{"formula": "tetragonal Cu2Al", "sg": "I4/mmm, no. 139", "xc": "optB88-vdW", "remark": "without LO-TO splitting", "highest optical phonon frequency at Γ [cm⁻¹]": 268}